According to r2SCAN, tetragonal KBa7W8O32 in I-4, tetragonal has a bulk modulus of 56 GPa.